We ran r2SCAN+rVV10 on the reaction [C5H12O2Si]H* + RuO4 → [C5H12O2Si]ORuO2(OH)* at a full inhibitor layer of trimethoxy(propyl)silane (bound by Si(nPr)(OMe)3 + H* → SiC5H13O2* + CH4O; 2.8 per nm²), less one molecule per cell, on amorphous SiO2 with 4.1 OH per 100 Å² of surface (slab cell with a surface area of 1.45 nm²) (remark: one patch of a glass that a learned potential made; the slab has a lower form) and found that its Bader net atomic charge of the reacting C at the saddle point is 0.56 e and its Bader net atomic charge of the reacting H at the saddle point is 0.38 e.

When orthorhombic NbPS (#71) (r²SCAN geometry, a < b < c setting) is calculated with HSE06 + Boltzmann transport with a constant mean free path (remark: the same calculation in r2SCAN missed its lab check; so anisotropic that a polycrystal's value can lie far from the mean), the 1/(e·abs(mean RH)) at 295 K is 0.737 ×10²² cm⁻³ and the Hall mobility at 295 K normalized to a 1 nm mean free path is 2.94 cm²/(V s).

We ran r2SCAN+rVV10 on P on S's site in free-standing monolayer SnS (puckered) (remark: such values missed their lab check) and found that its (+/0) charge transition level above the VBM is 0.24 eV, its (+/0) charge transition level below the CBM is 1.63 eV, its ε(+1/0) vs. vacuum is -4.71 eV, its (0/−) charge transition level above the VBM is 0.53 eV, its (0/−) charge transition level below the CBM is 1.34 eV and its ε(0/-1) vs. vacuum is -4.42 eV.

When a C atom (bonded to 3 H and C) of intact adsorbed acetic acid on adsorbate-free cubic-phase TaN(100) with structural distortion (adsorbate coverage of 0.65 per nm²) is calculated with r2SCAN on r2SCAN+rVV10 geometries (remark: the thin slab distorts; the surface is metastable, as it has a lower form; at best metastable, as a reacted form is lower), the atoms-in-molecules (AIM) charge on C in the ground state is -0.02 e, the Q_Bader of C (final state, incl. core-hole charge) is -1.12 e and the screening electrons gained by the adsorbate with the core hole (Bader count, which overstates charge transfer) is 0.55.